Calculated properties

MgAg3Zn2 (space group Cmmm) was studied in r²SCAN, where its average interband contribution to Im(ε) in the 800–2500 nm range equals 30.
Pd₈P (space group I4/mmm) was studied in r²SCAN, where its average interband contribution to Im(ε) in the 800–2500 nm range equals 65.
Within r²SCAN, AlCrMn₂ (space group P4/mmm) is found to have an average interband contribution to Im(ε) in the 800–2500 nm range of 22.
Pd₂Ir₂La₃Ge₄ (space group Immm) was studied in r²SCAN, where its average interband contribution to Im(ε) in the 800–2500 nm range equals 26.